Simulation summary

When OsPSb (Pmn21, No. 31) is calculated with r2SCAN, the mean atomic volume is 18.1 A^3/atom. When Cs4AuCuAs2 (C2/m) (+1.5% uniaxial strain along [100], other dimensions held) is calculated with r2SCAN, the average nearest-neighbor distance ⟨d_NN⟩ is 3.026 Å, the shortest As–X distance (X in the first shell) is 2.330 Å and the maximum first-shell As–neighbour separation r_max is 2.510 Å. When Sn3TiSe8 (P2/m, No. 10) (+2.4% [100] uniaxial strain) is calculated with rVV10, the mean density of states in a window of roughly ±0.4 eV centred on E_F is 0.368 states/eV per atom, the energy relative to the unstrained structure is 3.492 meV atom⁻¹ and the tension-positive uniaxial stress is 1.794 GPa. We ran TM on TaScP2 (R-3m, No. 166) and found that its mean atomic volume is 16.8 A^3/atom.